[AM05] PtCd2Ag2 (space group Cm) (remark: doubtful: it includes the strain energy of another functional's geometry): energy of mixing from PtAg4 and PtCd4 in the I4/m structure = -58.11 meV/atom